Computed values

1. CdCs3H5 (I4/mcm), neutral H-site vacancy (6-fold site), 36-atom supercell: DFT-LDA net spin moment of the cell 1 μB, largest spin moment on one atom 0.193 μB
2. GaNi2Pt (I-4m2): GGA-PBEsol computed band gap 0.00 eV
3. Ba2Sr2Pd (P4/mmm), neutral N interstitial, 30-atom cell, from the pure elements: DFT-LDA (remark: doubtful: it includes the strain energy of another functional's geometry) defect formation energy -2.39 eV
4. Ca4Bi4O8IBrCl2 (Cm): r²SCAN (remark: doubtful: the cell and its end members may not have kept one structure) energy of mixing from Ca4Bi4O8IBr3 and Ca4Bi4O8ICl3 in the Cm structure 1.874 meV/atom
5. FeCo8Ni3 (P-31m): GGA-PBEsol transverse speed of sound in a polycrystal 3.461 km/s, elastic Debye temperature 525.8 K
6. ordered CdS0.5Se0.5 (Pmmn): r²SCAN computed smallest direct gap 0.395 eV
7. ferroelectric LiNbO3, Si substituting for Li, with 12.5% silicon: HISS computed widest gap near the Fermi level 3.436 eV, computed gap between filled and empty levels 1.965 eV, net spin moment of the cell 3 μB, largest spin moment on one atom 0.495 μB; vs experiment: undoped LiNbO3 (R3c): band gap = 4.0 eV (approximate)
8. ordered Cs0.5Rb0.5Ag3TeS (Cm): GGA-PBEsol mean electronic relative permittivity 5.446, long-wavelength refractive index (mean over directions) 2.334
9. Sr4Cu4ScAl3N4 (I4mm): HSE volume 18.0 Å³/atom
10. Ge2La3Pt4(1 1 0) surface (C2/m), 8.0 Å thick: r²SCAN+SOC density of states within about 0.2 eV of the Fermi level 0.632 states/eV per atom
11. As2GaIn2Sb(1 0 0) surface (I-4m2), 8.6 Å thick: vdW-DF2 electron affinity 4.49 eV
12. In2Al2PSb3 (P-4m2), neutral Al-on-P antisite, 32-atom cell, from the pure elements: PBEsol+D3 (remark: doubtful: it includes the strain energy of another functional's geometry) defect formation energy 1.95 eV
13. Ag2CuIn4(0 0 1) surface (C2/m), 5.4 Å thick: DFT-LDA density of states within about 0.2 eV of the Fermi level 0.532 states/eV per atom
14. XA-type AlFeMn2(1 1 0) surface, 8.0 Å thick: MACE-MPA-0 (machine-learned potential) surface energy 2.05 J/m2
15. FeLaMnSi2(1 0 0) surface (I-4m2), 4.0 Å thick: GGA-PBEsol surface energy 1.89 J/m2
16. Al6Cu4NiRu (P4mm): r²SCAN lattice constant a 2.999 Å, lattice constant c 17.09 Å